Calculated properties

[RPBE//rev-vdW-DF2] (101)-oriented intermetallic NbAl₃ surface [I4/mmm], outer planes as cut: Nb/Al/Al/Al at depths of 0.0/0.9/1.8/2.6 Å, axes: 3.8 × 3.8 × 8.6 Å (remark: not checked against measurements): work function Φ = 3.12 eV